[r²SCAN] CuAgHgSnTe4 (I-4, no. 82), +2.25% (001) biaxial strain: volume = 33 Å³ per atom
[r2SCAN+D3(BJ)] PS3F (Pc, no. 7), +3.6% (100) biaxial strain: volume = 23 Å³ per atom